HF* → F* + H* on F-precovered Mo(110) (10.7 F atoms/nm²), periodic surface cell of 1.12 square nanometres
functional: rev-vdW-DF2
remark: this method missed its lab check on clean surfaces' barriers; the layer has a lower arrangement that the search missed; the layer rearranges into a higher form than its reference, and a lower one may exist
transition-state energy relative to that on the clean surface, both referenced to the gas phase: 0.18 eV